1. low quartz (silicon dioxide): DFT-r2SCAN lattice parameter along the a axis 4.926 Å, c-axis lattice parameter 5.423 Å [measured: a = 4.913, c = 5.405 Å (alpha quartz, 298 K, X-ray powder diffraction)]
2. monoclinic W2V2S7Se (Pm, #6), Cl(S) defect (site 4 of 7), 14.3% Cl doping: PBE+D3(BJ) lattice parameter along the a axis 5.483 Å, lattice parameter b 3.158 Å, c-axis lattice parameter 11.99 Å, ⟨d⟩ from the doped site to its 3 NNs 2.407 Å, ΔV_atom/V_atom 0.174 %
3. wurtzite indium(III) nitride (P63mc, #186): DFT-PBE lattice parameter along the a axis 3.580 Å, c-axis lattice parameter 5.788 Å [measured: a = 3.53, c = 5.69 Å]
4. tetragonal HfZrN2 (P4/mmm, #123), at a (001) biaxial strain of +1%: DFT-PBEsol lattice parameter along the a axis 3.232 Å, c-axis lattice parameter 4.507 Å
5. ScGe2NbO8 (I-4): DFT-PBEsol lattice parameter along the a axis 4.791 Å, c-axis lattice parameter 10.41 Å
6. monoclinic Hf2S3O (P21, #4): DFT-PBE lattice parameter along the a axis 5.846 Å, lattice parameter b 5.986 Å, c-axis lattice parameter 6.613 Å, ρ_calc 6.764 g cm⁻³, mean distance to the closest neighbouring atom 2.298 Å, ∠(a, c) of the conventional cell 95.52 °
7. cubic Ni3Ga (Pm-3m, #221): DFT-PBEsol lattice parameter along the a axis 3.529 Å, ρ_calc 9.287 g cm⁻³, mean distance to the closest neighbouring atom 2.495 Å, shortest interatomic distance 2.495 Å [measured: a = 3.582 Å (ordered Cu3Au type)]
8. HfTa2Nb3N6 (Pm): DFT-PBEsol lattice parameter along the a axis 2.979 Å, lattice parameter b 5.507 Å, c-axis lattice parameter 7.885 Å
9. monoclinic Si5GeN8 (Pm, #6), O(N) defect (site 2 of 8), substituted fraction x = 1/16: DFT-PBE lattice parameter along the a axis 7.775 Å, lattice parameter b 2.975 Å, c-axis lattice parameter 7.840 Å, ⟨d⟩ from the doped site to its 3 NNs 1.830 Å, ΔV_atom/V_atom 1.539 %
10. NbPO5 (P4/nmm), Si substituting for P, 1 in 4: DFT-PBE lattice parameter along the a axis 6.528 Å, c-axis lattice parameter 4.155 Å, ⟨d⟩ from the doped site to its 4 NNs 1.628 Å, ΔV_atom/V_atom 0.569 %
11. tetragonal Ta3Mo3N4 (P4mm, #99), O(N) defect (site 4 of 4), 5% O doping: DFT-r2SCAN lattice parameter along the a axis 3.030 Å, c-axis lattice parameter 12.61 Å, ⟨d⟩ from the doped site to its 6 NNs 2.251 Å, ΔV_atom/V_atom 0.058 %
12. OsRuAl4 (C2/m): DFT-PBEsol lattice parameter along the a axis 8.925 Å, lattice parameter b 3.141 Å, c-axis lattice parameter 6.277 Å, ρ_calc 8.047 g cm⁻³, mean distance to the closest neighbouring atom 2.588 Å, ∠(a, c) of the conventional cell 110.6 °
13. Ni3C (R-3c): DFT-PBEsol lattice parameter along the a axis 4.530 Å, c-axis lattice parameter 12.80 Å, ρ_calc 8.236 g cm⁻³, mean distance to the closest neighbouring atom 1.861 Å, shortest interatomic distance 1.861 Å [measured: a = 4.553, c = 12.92 Å; Ni3C (trigonal, R-3c): density = 7.957 g/cm³]
14. SnPtSe4, nanosheet: DFT-PBEsol lattice parameter along the a axis 3.757 Å, lattice parameter b 6.492 Å, vertical distance between the top and bottom atoms 3.001 Å
15. trigonal Ti3Nb3Al2C4 (P-3m1, #164), Hf(Ti) defect (6-fold site), 11.1% Hf doping: DFT-PBEsol lattice parameter along the a axis 3.095 Å, c-axis lattice parameter 18.72 Å, ⟨d⟩ from the doped site to its 6 NNs 2.242 Å, ΔV_atom/V_atom 1.151 %
16. wurtzite CdS (P63mc), Sb substituting for Cd, 5.56% Sb: DFT-PBEsol lattice parameter along the a axis 4.154 Å, c-axis lattice parameter 6.748 Å, ⟨d⟩ from the doped site to its 4 NNs 2.725 Å, ΔV_atom/V_atom 1.603 %
17. indium(III) antimonide-I: DFT (LDA) lattice parameter along the a axis 6.461 Å, ρ_calc 5.825 g cm⁻³, mean distance to the closest neighbouring atom 2.798 Å, average distance between Sb and its 4 nearest neighbours 2.798 Å [measured: a = 6.46 Å (zincblende, single crystal, 300 K), density = 5.7751 g/cm³ (zincblende, 300 K)]
18. Ge3Si (R3m): DFT (LDA) lattice parameter along the a axis 3.939 Å, c-axis lattice parameter 19.28 Å, ρ_calc 4.728 g cm⁻³, mean distance to the closest neighbouring atom 2.398 Å, minimum interatomic distance excluding H atoms 2.385 Å
19. tetragonal indium bismuthide (P4/nmm, #129): DFT-PBE lattice parameter along the a axis 4.949 Å, c-axis lattice parameter 5.084 Å, ρ_calc 8.638 g cm⁻³, mean distance to the closest neighbouring atom 3.147 Å, shortest interatomic distance 3.147 Å [measured: a = 5 Å (tetragonal PbO (B10) type, X-ray diffraction)]
20. trigonal Sr2CaO3 (P-3m1, #164), H(O) defect (next to 3 Ca and 3 Sr), in-plane biaxial strain of -2.4%, (0001) orientation (pseudocubic {111}), 1-in-12 substitution: DFT-PBE lattice parameter along the a axis 3.508 Å, c-axis lattice parameter 8.968 Å, ⟨d⟩ from the doped site to its 6 NNs 2.581 Å, ΔV_atom/V_atom 0.274 %
21. Ga2AsSb (Pmc21): DFT-PBE lattice parameter along the a axis 4.221 Å, lattice parameter b 7.299 Å, c-axis lattice parameter 6.947 Å, ρ_calc 5.215 g cm⁻³, mean distance to the closest neighbouring atom 2.542 Å, average distance between As and its 4 nearest neighbours 2.516 Å
22. rhombohedral Bi2FeAlO6 (R3, #146), Cd(Bi) defect (site 2 of 2), substituted fraction x = 1/6: DFT-PBE lattice parameter along the a axis 5.477 Å, c-axis lattice parameter 13.50 Å, ⟨d⟩ from the doped site to its 6 NNs 2.394 Å, ΔV_atom/V_atom -4.693 %
23. trigonal lithium calcium hexafluoroaluminate (P312, #149): DFT-PBEsol lattice parameter along the a axis 4.997 Å, c-axis lattice parameter 4.826 Å, ρ_calc 2.992 g cm⁻³, mean distance to the closest neighbouring atom 1.888 Å, shortest interatomic distance 1.817 Å [measured: LiCaAlF6 (trigonal, P-31c): density = 2.99 g/cm³ (300 K)]
24. hexagonal WSSe (P-6m2, #187), Sb(W) defect (next to 6 Se), substituted fraction x = 1/12: PBE+D3(BJ) lattice parameter along the a axis 3.245 Å, c-axis lattice parameter 24.96 Å, ⟨d⟩ from the doped site to its 6 NNs 2.709 Å, ΔV_atom/V_atom 1.962 %